DFT results

We ran r2SCAN with a full core hole on an O atom (neighbours Ga at 1.87 Å (which has 4 O), Zn at 1.98 Å (4 O), Zn at 2.07 Å (4 O), In at 2.20 Å (6 O)) in melt-quenched amorphous InGaZnO4 (quench rate 270 K/ps) (defect-free, quenched sample 1, 1 eV broadening, energy scale calibrated to ZnO's measured peak) (remark: such values missed their lab check; a learned potential made the glass) and found that its onset of the O K-edge absorption (where the cross-section reaches 0.25 Mb) is 532.42 eV, its centroid of the O K-edge absorption (over 528 to 548 eV) is 538.45 eV, its peak energy of the O K-edge absorption (1st of 2 peaks) is 534.4 eV and its peak energy of the O K-edge absorption (2nd of 2 peaks) is 538.2 eV.
We ran HSE06-D3//r2SCAN+rVV10 on ZrCl4 adsorbed on bare α-quartz SiO2(0001) with siloxane-bridge termination (coverage 0.70 per nm², intact) (remark: not checked against measurements) and found that its adsorption energy (negative if bound) is -0.57 eV.